Within PBEsol ΔSCF on r2SCAN+rVV10 geometries, an O atom (in C2H3O; bonded to C, and to Si of the surface) of reacted acetic acid (split into C2H3O (on Ni and Si) and OH (on Si)) on clean (010)-oriented NiSi surface (Pnma convention, b shorter than a and c) (coverage 0.89 × 10¹⁴ cm⁻²) (remark: its lab check passed, but had no case like this; the thin slab distorts; the surface is metastable, as it has a lower form; other products may be lower) is found to have a binding energy of the O 1s photoemission line (zero at the Fermi level, calibrated using one measured line) of 531.45 eV. Within HSE06 ΔSCF on r2SCAN+rVV10 geometries, an O atom (bonded to C and Si) of gaseous methoxytrimethylsilane (SiMe3(OMe)) (isolated molecular species) is found to have an O 1s BE (vs. E_vac, one-point calibration to experiment) of 537.55 eV and an oxygen 1s core-electron binding energy shift (ΔCEBE) from O bonded to 2 H in gaseous H₂O of -2.35 eV. Within r2SCAN ΔSCF on r2SCAN+rVV10 geometries, a surface O atom (bonded to H and Ir, and to Si of the adsorbate; 1.0 Å above the adsorbate-free surface's top heavy atom) beside reacted SiHMe3 (split into C3H9Si (on O) and H (on O)) on Ir(111)-(2×2) with 0.25 ML of O in fcc sites (coverage 0.98 × 10¹⁴ cm⁻²) (remark: its lab check passed, but had no case like this; other products may be lower) is found to have a binding energy of the O 1s photoemission line (zero at the Fermi level, calibrated using one measured line) of 532.09 eV. An O atom (bonded to 1 Hf at 2.11 Å and 3 W at 2.12 to 2.18 Å; 2.8 Å from the defect's centre; 1.2 Å outside the electrode's outer plane) at a W vacancy (in the electrode's outer plane) in a stack of m-HfO₂(010) between two W(110) contacts (5.6 extra O/nm²) was studied in r2SCAN ΔSCF (remark: atoms' shifts narrowly missed their lab check; one small model of the interface; the oxide's binding energies are probably too high), where its oxygen 1s photoelectron binding energy Eb below the Fermi level, calibrated to one experimental reference line equals 531.84 eV. A surface O atom (bonded to Si, and to Mo of the adsorbate; 0.3 Å below the adsorbate-free surface's top heavy atom) beside the adsorbed product of the step O-Mo(NtBu)2(NMe2)* → O-MoH(NtBu)2* + MeN=CH2 (earlier: Mo(NtBu)2(NMe2)2 binds at O-H and loses NMe2 as HNMe2) on α-cristobalite SiO₂(101) with 4.9 Q³ silanols/nm² (coverage 0.61 × 10¹⁴ cm⁻²) was studied in r2SCAN ΔSCF on r2SCAN+rVV10 geometries (remark: its lab check passed, but had no case like this; the product may have lower forms), where its O 1s binding energy (referenced to the vacuum level of the adsorbate-free surface, calibrated to one measured line) equals 536.54 eV, its O 1s chemical shift referenced to the substrate's own O 1s line equals -1.44 eV, its initial-state O 1s chemical shift referenced to the substrate signal equals -0.47 eV and its O 1s core-level shift from the substrate line (final-state part only) equals -0.97 eV. Within PBEsol ΔSCF on r2SCAN+rVV10 geometries, a surface O atom (bonded to H and Ga, and to Hf of the adsorbate; level with the adsorbate-free surface's top heavy atom) beside the adsorbed product of the step O-H* + HfCl4 → O-HfCl3* + HCl on GaAs(110), with one OH on each top Ga and one H on each top As (coverage 0.74 per nm²) (remark: its lab check passed, but had no case like this; the surface is metastable, as it has a lower form; the product may have lower forms) is found to have an O 1s binding energy (referenced to the vacuum level of the adsorbate-free surface, calibrated to one measured line) of 536.65 eV. A surface O atom (bonded to Zn, In and Ga; 2.3 Å below the adsorbate-free surface's top heavy atom) beside intact adsorbed SiMe3(NHSiMe3) on clean surface of InGaZnO₄ in the amorphous phase (coverage 0.86 × 10¹⁴ cm⁻²) was studied in r2SCAN ΔSCF on r2SCAN+rVV10 geometries (remark: its lab check passed, but had no case like this; one small patch, and a learned potential made the glass; a bond of the surface opens), where its O 1s binding energy (referenced to the vacuum level of the adsorbate-free surface, calibrated to one measured line) equals 536.29 eV, its O 1s chemical shift referenced to the substrate's own O 1s line equals 0.25 eV, its initial-state O 1s chemical shift referenced to the substrate signal equals 0.54 eV and its O 1s core-level shift from the substrate line (final-state part only) equals -0.29 eV. An O atom (bonded to 2 H, and to Ta of the surface) of intact adsorbed H2O on bare cubic TaN(100), distorted (coverage 0.65 per nm²) was studied in RPBE ΔSCF on r2SCAN+rVV10 geometries (remark: its lab check passed, but had no case like this; the thin slab distorts; the surface is metastable, as it has a lower form; the slab is probably too thin, so it may be 0.4 eV off; at best metastable, as a reacted form is lower), where its binding energy of the O 1s photoemission line (zero at the Fermi level, calibrated using one measured line) equals 534.44 eV. An O atom (bonded to C; O-C 1.15 Å; one of 3 alike) of intact adsorbed W(CO)6 on Mo(110), with half a layer of O in threefold hollows (2×1) (coverage 0.89 per nm²) was studied in RPBE ΔSCF on r2SCAN+rVV10 geometries (remark: its lab check passed, but had no case like this; at best metastable, as a reacted form is lower; a charge-transfer final state, so the main line may lie higher), where its binding energy of the O 1s photoemission line (zero at the Fermi level, calibrated using one measured line) equals 532.34 eV. Within RPBE ΔSCF on r2SCAN+rVV10 geometries, a surface O atom (bonded to 3 Ru, and to Ti of the adsorbate; 0.1 Å above the adsorbate-free surface's top heavy atom) beside intact adsorbed Ti(NMe2)4 on Ru(0001)-(2×2) with 0.25 ML of O in hcp sites (coverage 0.99 × 10¹⁴ cm⁻²) (remark: its lab check passed, but had no case like this) is found to have a binding energy of the O 1s photoemission line (zero at the Fermi level, calibrated using one measured line) of 530.91 eV. A surface O atom (bonded to H, O and Zr; donating an H bond to F; 0.2 Å above the adsorbate-free surface's top heavy atom) beside reacted F2 (split into 2 × F (on Zr)) on hydroxylated monoclinic ZrO₂(1̄11) surface (4.5 bridging OH/nm²) (coverage 0.75 × 10¹⁴ cm⁻²) was studied in HSE06 ΔSCF on r2SCAN+rVV10 geometries (remark: its lab check passed, but had no case like this; other products may be lower; less sure, as electrons probably drifted into a level that the hole pulls down), where its O 1s binding energy (referenced to the vacuum level of the adsorbate-free surface, calibrated to one measured line) equals 538.72 eV and its O 1s chemical shift referenced to the substrate's own O 1s line equals 4.09 eV. Within r2SCAN ΔSCF on r2SCAN+rVV10 geometries, a surface O atom (bonded to H and 5 Mg; donating 2 H bonds to O; 0.1 Å above the adsorbate-free surface's top heavy atom) beside reacted HCOOH (split into CHO2 (on Mg) and H (on O)) on pristine MgO (100) facet (coverage 0.71 × 10¹⁴ cm⁻²) (remark: other products may be lower) is found to have an O 1s binding energy (referenced to the vacuum level of the adsorbate-free surface, calibrated to one measured line) of 536.37 eV, an O 1s chemical shift referenced to the substrate's own O 1s line of 2.50 eV, an initial-state O 1s chemical shift referenced to the substrate signal of 1.92 eV and an O 1s core-level shift from the substrate line (final-state part only) of 0.58 eV. An O atom (bonded to H and C, and to Al of the surface) of intact adsorbed iPrOH on amorphous Al₂O₃ with 7.2 OH groups/nm² (coverage 0.90 × 10¹⁴ cm⁻²) was studied in PBEsol ΔSCF on r2SCAN+rVV10 geometries (remark: one small patch, and a learned potential made the glass; the surface is metastable, as it has a lower form), where its O 1s binding energy (referenced to the vacuum level of the adsorbate-free surface, calibrated to one measured line) equals 539.42 eV and its O 1s chemical shift referenced to the substrate's own O 1s line equals 3.38 eV. An O atom (bonded to N) of intact adsorbed N2O on adsorbate-free Rh(111) (coverage 1.01 × 10¹⁴ cm⁻²) was studied in r2SCAN ΔSCF on r2SCAN+rVV10 geometries (remark: at best metastable, as a reacted form is lower), where its binding energy of the O 1s photoemission line (zero at the Fermi level, calibrated using one measured line) equals 530.60 eV. An O atom (bonded to C; 2.9 Å above the adsorbate-free surface's top heavy atom; one of 2 alike) of intact adsorbed Mo(CO)6 on bare monoclinic HfO2(-111) (coverage 0.76 per nm²) was studied in HSE06 ΔSCF on r2SCAN+rVV10 geometries (remark: its lab check passed, but had no case like this), where its O 1s binding energy (referenced to the vacuum level of the adsorbate-free surface, calibrated to one measured line) equals 538.30 eV and its O 1s chemical shift referenced to the substrate's own O 1s line equals 2.82 eV. A surface O atom (bonded to 4 In; 1.8 Å below the surface's top heavy atom; one of 12 alike) of pristine bixbyite-type In₂O₃(111) was studied in PBEsol ΔSCF on r2SCAN+rVV10 geometries, where its O 1s BE (vs. E_vac, one-point calibration to experiment) equals 534.98 eV and its O 1s chemical shift referenced to the substrate's own O 1s line equals -0.13 eV.